formula	case	method	remark	result
V_O complex with 2 N replacing 2 neighboring O, near the a-HfO₂/a-In₂O₃ interface	1.3 angstroms inside the In₂O₃ (amorphous) from interface 1	HISS	one site in one model; shallow levels aren't counted; the defect moves or rebonds away from this site; a more oxidized form may be more stable	stable charge state at the VBM of amorphous In₂O₃ 6 e
scandium and molybdenum co-doped tetragonal-phase HfO₂ (P42/nmc), at 12.5% and 6.25% of cation sites, respectively	fully relaxed Hf₂₆Sc₄Mo₂O₆₄ supercell, one special quasi-random structure	HSE06 on r2SCAN+rVV10 geometries	not checked against measurements; the tetragonal cell is distorted, and is tetragonal only on average	highest occupied electronic level measured from that of the polar Pca2_1 structure, with energies lined up at the anions -0.12 eV; CBM position referenced to the CBM of the polar Pca21 phase, using anion alignment 0.54 eV
gas-phase abstraction Ru(CH3)Cp(CO)2 + CH3 → Ru(CH2)Cp(CO)2 + CH4	-	transition-state theory with Eckart tunneling on r2SCAN-D4//ωB97X-D3(BJ)	not checked against measurements	log10 of the bimolecular rate constant in cm³/(molecule·s) at 100 °C (high-pressure limit) -16.8; log10 of the bimolecular rate constant in cm³/(molecule·s) at 200 °C (high-pressure limit) -16.2; log10 of the bimolecular rate constant in cm³/(molecule·s) at 300 °C (high-pressure limit) -15.7; log10 of the bimolecular rate constant in cm³/(molecule·s) at 400 °C (high-pressure limit) -15.3
Mg-doped GaN in the planar-constrained layered hexagonal phase (18.8% cation substitution, compensating vacancies at 6.25% of N sites)	fully relaxed Ga₃₉Mg₉N₄₅ supercell, one special quasi-random structure	r2SCAN+rVV10	-	volume per cation site 22.45 Å³; lattice parameter ratio c/a 1.346; N↑ − N↓ spin moment per cell, starting from parallel spins 1.5 Bohr magnetons
beta-Si₃N₄	S_N, charge state -3, C1 symmetry, close to Cs	PBEsol at r2SCAN's lattice	-	⟨d(S–Si)⟩ over 2 Si neighbors of the defect S 2.258 Å
the reaction Co(CO)3(NO)* → Co(CO)2(NO)* + CO* on Al/Co-terminated CoAl(110) precovered with 17.6 Co per nm²	0.91 nm² cell	harmonic transition-state theory on rev-vdW-DF2	this method missed its lab check on clean surfaces' barriers; it may split as it lands; only an estimate, as no saddle converged; may be too fast, as any rise to the separated fragments isn't counted; further bonds break past the saddle	log10 of the rate constant of the forward reaction in s⁻¹ at 200 °C 9.9; log10 of the rate constant of the forward reaction in s⁻¹ at 300 °C 10.4; log10 of the rate constant of the forward reaction in s⁻¹ at 400 °C 10.7
dissociation of adsorbed Co(CH₂CHCH₂)(CO)₃ into adsorbed Co(CH₂CHCH₂)(CO)₂ and CO on mixed Co/Si-terminated CoSi(100) precovered with 20.5 cobalt atoms per nm²	lateral cell area: 1.56 nm²	rev-vdW-DF2	this method missed its lab check on clean surfaces' barriers; an adsorbed state may be short-lived; it may split as it lands; the barrier may be far too high, as the top wasn't joined to the reactant; no saddle, as the path falls straight to the products	Ea along the proposed path (from the adsorbed reactant) 0.39 eV
the aqueous oxidation of the Si-Si bond of Si(SiH3)3-SiH3 (a cluster model of silicon) by H2SO5	3 further explicit waters, etchant at 1 mol/L, its parts already together, one-step oxidation	ωB97M-V/C-PCM//B3LYP-D4	this method missed its lab check; another saddle is lower in this method	Gibbs free energy barrier at 25 °C (largest rise from the reactants or any preceding minimum) 150.1 kJ mol⁻¹; log10(k_Eyring/s⁻¹) per bond at 25 °C with 1 mol/L pre-associated etchant -13.5
N vacancy near the interface of SiO₂ deposited on the polar faces of Al₀.₂₅Ga₀.₇₅N	5.9 Å into Al₀.₂₅Ga₀.₇₅N from interface 2, N-face Al₀.₂₅Ga₀.₇₅N (0001̄) / SiO₂, mixed 2 Al, 2 Ga coordination	HSE06	one site in one model; shallow levels aren't counted	stable charge state at the VBM of Al₀.₂₅Ga₀.₇₅N 3 e; q(EF = E_CBM), Al₀.₂₅Ga₀.₇₅N -1 e
surface step AlH₂(N(CH₃)₂)* → AlH(N(CH₃)₂)* + H* on the Al-terminated Ni₂Al₃(101̄1) surface	-	harmonic transition-state theory on RPBE//rev-vdW-DF2	-	log10 of the rate constant of the forward reaction in s⁻¹ at 200 °C 7.9; log10 of the rate constant of the forward reaction in s⁻¹ at 300 °C 8.9; log10 of the rate constant of the forward reaction in s⁻¹ at 400 °C 9.5; lg(k_rev/s⁻¹) at 300 °C, site-normalised, unit coverages 9.0; log10 of the reactive uptake coefficient per gas-surface collision at T = 300 °C 0.0
4H-SiC	nearest-neighbor Al_Si–Cl_C pair, 4H polytype, charge +1, spin 1/2, on the hexagonal site of C and the hexagonal site of Si, about Cs symmetry, nucleus: C with 4 Si at 1.88 to 1.89 Å, 4.39 Å from the atom with the most spin	HSE06	-	¹³C hyperfine tensor eigenvalue with the smallest absolute value 21.8 MHz; middle principal component of the carbon-13 HFC tensor (ordered by magnitude) 21.8 MHz; largest-magnitude principal component of the carbon-13 HFC tensor 26.1 MHz; core contribution to A_iso(¹³C) -0.97 MHz
amorphous SiO2 with 4.1 OH per nm²	band of the rock of CH2 bonded to C and Si (mixed with the rock of CH3 bonded to C; rock of CH2 bonded to two C; one mode per cell) at the reacting site before the step O-H* + O-Si(nPr)Cl2* → (O)2Si(nPr)Cl* + HCl (earlier: Si(nPr)Cl3 binds at O-H and loses Cl as HCl), 1.5 nm² cell	PBEsol	not checked against measurements; one small patch, and a learned potential made the glass; rough, from few k-points	IR intensity per cell summed over both in-plane directions 31 km/mol
monoclinic HfO₂	Au_Hf, charge state -3, off-site Au (interstitial–vacancy-like), free-carrier scattering neglected, defect concentration 1×10²⁰ cm⁻³, directionally averaged	r2SCAN + T-matrix and Boltzmann transport	this method missed its lab check on dopants that give free carriers; the defect's scattering is probably a little low; the host's anharmonic force constants fit less well than usual	phonon thermal conductivity at 300 K with mean free paths limited to 20 nm by boundary scattering 4.04 W/m-K; phonon thermal conductivity at 300 K with mean free paths limited to 100 nm by boundary scattering 5.42 W/m-K; phonon thermal conductivity at 300 K with mean free paths limited to 1000 nm by boundary scattering 7.11 W/m-K
vitreous ZnSnO₃	reaction Sn-O + H2O → Sn-OH + H-O of one molecule with one Sn-O bond, one reaction site chosen for a low transition state: 2.15 Å bond, attacked Sn 6-fold coordinated by O, leaving O linked to 2 Sn and 1 Zn, making angles of 102° and 103° with the bond	r2SCAN+rVV10	a learned potential made the glass; other bonds change too; the attacked bond doesn't fully break	zero-point energy correction to the transition-state energy relative to the free gas and the empty glass 0.00 eV; ZPVE contribution to the reaction energy ΔEr (w.r.t. the gas-phase reactant and guest-free glass) 0.11 eV
monoclinic (P21/c) Hf0.5Zr0.5O2 with N on 3.12% of the anion sites and F on 3.12% of the anion sites	stress-free, one quasi-random Hf16Zr16O60N2F2 cell	r²SCAN	not checked against measurements	total energy relative to the ferroelectric orthorhombic phase (Pca21) -62.3 meV per formula unit
OH-terminated α-Al₂O₃(11̄02) with terminal and bridging OH densities of 4.1 and 4.1 nm⁻², respectively	surface Al atom (bonded to 5 O, and to Cl of the adsorbate; 1.6 Å below the adsorbate-free surface's top heavy atom) beside reacted HCl (split into Cl (on Al) and H (on O)), θ = 0.82 nm⁻²	HSE06 ΔSCF on r2SCAN+rVV10 geometries	its lab check passed, but had no case like this; other products may be lower	Al 2p3/2 relative binding energy (substrate line set to zero) 0.46 eV